DFT results

Si4GeC3 (P3m1)
functional: PBE
remark: doubtful: the cell and its end members may not have kept one structure
energy of mixing from SiC and SiGe in the P63mc structure: 240.3 meV/atom